CuMnSe2 in P-4m2 was studied in r2SCAN, where its unscreened plasma energy of free electrons equals 3.51 eV, its least unscreened plasma energy over polarisations equals 3.24 eV, its lowest plasmon equals 1.68 eV, its width of clear window above plasmon equals 0.61 eV, its sunlight absorbed by an opaque piece equals 59 % and its daylight through a 10 nm film equals 85 %.
C9H11N3O2 in Cc was studied in r²SCAN+rVV10, where its volume equals 9.0 Å³/atom.